First-principles data

formula; symmetry; case; functional; remark; result
monoclinic TiHf2Se3Te3; Cm; -; rev-vdW-DF2; -; average volume per atom 26.7 Å³/atom
rhombohedral barium nickel germanide (BaNiGe2); R-3m; -; rSCAN; -; "average DOS within approximately ±0.2 eV of the Fermi level 0.398 states/eV per atom; average vF 5.540 10⁵ m/s"
monoclinic ordered Sc0.625Ga0.375N; P2/m; -; PET-OMat-S (machine-learned potential); -; formation energy -1.21 eV/atom
hexagonal zirconium(IV) telluride; P6_3mc; -; GAM; -; average DOS within approximately ±0.2 eV of the Fermi level 0.343 states/eV per atom
cubic perovskite potassium magnesium trichloride; -; -; DFT (PBEsol); -; average volume per atom 24.2 Å³/atom
MoAlF6; Fm-3m; -; rMGGAC; -; largest on-site spin moment 2.631 μ_B
monoclinic RuBi2 intermetallic; C2/m; -; DFT (r2SCAN); -; average DOS within approximately ±0.2 eV of the Fermi level 0.585 states/eV per atom
CrB-type vanadium monoboride; Cmcm; uniaxial strain ε = -3% along [010]; DFT (r2SCAN); -; "average DOS within approximately ±0.2 eV of the Fermi level 0.276 states/eV per atom; average vF 3.939 10⁵ m/s; elastic strain energy 17.75 meV per atom; uniaxial stress σ (positive in tension) -21.46 GPa"
HfTi3Sn2; P-6m2; -; HLE17; -; average DOS within approximately ±0.4 eV of the Fermi level 0.955 states/eV per atom
hexagonal chromium diarsenide; P-6m2; -; vdW-DF; -; lowest zone-center optical phonon frequency (negative if imaginary) 146.7 cm⁻¹
rhombohedral ordered MgGa0.5Al1.5O4; R3m; +2.4% biaxial strain in (10-10), no Poisson relaxation; DFT (PBEsol); -; "hole effective mass (harmonic mean over directions) 1.524 m_0; elastic strain energy 14.15 meV per atom; avg. in-plane stress (+ = tension) 9.686 GPa"
orthorhombic AtIBr2; Cmc2_1; under 4 GPa pressure; rVV10; doubtful: the gap is so narrow that the bands may be inverted; hole effective mass (harmonic mean over directions) 1.312 m_0
monoclinic Mo4WAl intermetallic; C2/m; biaxially strained by +2% in the (001) plane; DFT (r2SCAN); -; "average DOS within approximately ±0.2 eV of the Fermi level 0.550 states/eV per atom; elastic strain energy 16.45 meV per atom; avg. in-plane stress (+ = tension) 8.147 GPa"
trigonal Ni2Cu7Sn3 intermetallic; P3m1; under 10 GPa pressure; DFT (r2SCAN); -; average DOS within approximately ±0.4 eV of the Fermi level 0.287 states/eV per atom
orthorhombic cadmium diphosphide; -; +2% biaxial strain in (100), no Poisson relaxation; hybrid DFT (HSE06); -; "mean distance to the closest neighbouring atom 2.319 angstrom; minimum first-shell distance around Cd 2.598 angstrom; maximum first-shell bond length around cadmium 2.663 angstrom"
tetragonal iron trigallide; P4_2/mnm; uniaxial strain ε = -1.5% along [100]; DFT (PBEsol); -; calculated lowest direct bandgap 0.587 eV